DFT results

When Te-substituted Hf₀.₅Zr₀.₅O₂ (monoclinic, P21/c) with a Te cation fraction of 12.5% (fully relaxed Hf₁₄Zr₁₄Te₄O₆₄ supercell, one special quasi-random structure) is calculated with GGA-PBEsol (remark: not checked against measurements), the short lattice constant of the pseudocubic cell is 5.156 angstrom, the intermediate axis length of the pseudocubic unit cell is 5.196 angstrom and the length of the longest pseudocubic cell edge is 5.351 angstrom.
When the gas-phase dissociative electron attachment e⁻ + AlOI → AlO + I⁻ is calculated with B2GP-PLYP-D3(BJ)//ωB97X-D3(BJ) (remark: not checked against measurements), the thermochemical onset at 0 K is 0.25 eV.
When the reaction C3H9OSi* + H* → C3H10OSi at a full inhibitor layer of (diethylamino)trimethylsilane (bound by SiMe3(NEt2) + H* → SiC3H9* + C4H11N; 0.7 per nm²) on methylated amorphous SiO₂ with 2.8 Si-CH₃/nm² and 1.4 OH/nm² (model of SiOCH) (1.45 nm² supercell) is calculated with HSE06-D3(BJ)//r2SCAN+rVV10 (remark: r2SCAN+rVV10 missed its lab check on layers' densities and losses; from a constrained structure, not a true saddle; one patch of a glass that a learned potential made; the products lie above the transition state; the saddle may be that of another motion; the slab may have a lower form), the energy barrier is 5.83 eV.
When one He atom in a-SiO₂ (1 OH per 6 Si, Si₃₆O₇₅H₆ supercell) (at one cell's lowest site, centred 3.2 Å from the nearest atom of the undisturbed glass, closest contacts He to O 3.20 Å and He to O 3.35 Å, at rest) is calculated with r2SCAN+rVV10 (remark: the glass is a bond-switching model), the highest harmonic vibrational wavenumber of the guest in the rigid glass is 70 cm^-1.
When a Zn atom (neighbours O at 1.92, 1.94 and 2.00 Å; H at 1.62 Å; nearest metal Ga at 2.98 Å; 1.62 Å from the defect) at interstitial H (charge -1; as H on metal; nearest metals Zn at 1.6 Å, In at 1.8 Å, Ga at 2.5 Å, Zn at 3.0 Å and In at 3.2 Å) in a-InGaZnO₄ cooled at a rate of 270 × 10¹² K/s is calculated with HSE06 ΔSCF on r2SCAN geometries (remark: not checked against measurements; a learned potential made the glass; usually not the lowest form at this charge; without the cell's charged background, about 0.2 eV higher per unit of positive charge), the Zn 2p core-level binding energy shift relative to the Zn average in the defect-free film is 0.06 eV.
We ran r2SCAN+rVV10 on Hf(MeCp)2Me(OMe) adsorbed on W(110), with half a layer of O in threefold hollows (2×1) (molecular adsorption, coverage 0.59 nm⁻²) (remark: at best metastable, as a reacted form is lower in r2SCAN+rVV10) and found that its net QTAIM charge of the adsorbate is 0.29 e and its work function change upon adsorption is -1.58 eV.
When a neutral H atom interacting with a neutral Cl atom in vacuum (lowest state found, referenced to the free atoms) is calculated with scalar-relativistic ωB97M-V (remark: not checked against measurements), the V(r = 0.05 Å) is 3523.4 eV, the V(r = 0.07 Å) is 2260.3 eV, the V(r = 0.1 Å) is 1354.0 eV, the V(r = 0.125 Å) is 955.1 eV, the V(r = 0.15 Å) is 706.1 eV and the V(r = 0.2 Å) is 427.6 eV.
When an isolated 1.76 nm thick (001) slab of tantalum arsenide (I4₁md) (Ta-terminated upper face, dissimilar lower face, 12 atomic layers) is calculated with r²SCAN (remark: magnetic here, unlike the bulk, perhaps spuriously), the electronic density of states at the Fermi energy, N(EF) is 0.311 states/(eV atom).
We ran r2SCAN on r2SCAN+rVV10 geometries on a free-standing (010)-oriented film of polar orthorhombic HfO₂ (Pmn21, 4 cation layers thick) (clean slab, indexed to a 3.4 × 5.1 × 3.8 Å bulk cell) (remark: not checked against measurements) and found that its surface energy γ (mean of both faces) is 1.03 J/m^2, its energy above the bulk monoclinic (P21/c) polymorph is 539.4 meV per cation, its E_rel of the parent crystal (reference: bulk monoclinic P21/c) is 125.0 meV per cation and its absolute electrostatic potential energy difference between the vacuum regions on either side of the slab is 0.00 eV.
We ran r2SCAN+rVV10 on monoclinic (P21/c) Hf₀.₅Zr₀.₅O₂ where Gd and Ti occupy 12.5% and 6.25% of the cation sites and compensating vacancies occupy 3.12% of the O sites (fully relaxed Hf₁₃Zr₁₃Gd₄Ti₂O₆₂ supercell, one special quasi-random structure) and found that its mean Gd charge state from Bader partitioning, positive for electron loss is 2.20 e, its mean Hf charge state from Bader partitioning, positive for electron loss is 2.71 e, its mean Zr charge state from Bader partitioning, positive for electron loss is 2.68 e, its mean Ti charge state from Bader partitioning, positive for electron loss is 2.32 e and its mean O charge state from Bader partitioning, positive for electron loss is -1.35 e.
We ran r2SCAN+rVV10//rev-vdW-DF2 on the reaction SiBr2I2* → SiBrI2* + Br* on Si-terminated hexagonal MoSi2(10-11) (remark: not checked against measurements; the surface itself rearranges) and found that its reaction energy relative to isolated adsorbed species, without coadsorbate interactions is -1.52 eV.
When the gas-phase ion-pair formation e⁻ + HfCp2Cl2 → HfCp2Cl⁺ + Cl⁻ + e⁻ is calculated with PBE0-D3(BJ)//ωB97X-D3(BJ) (remark: not checked against measurements), the thermochemical onset at 0 K is 6.96 eV.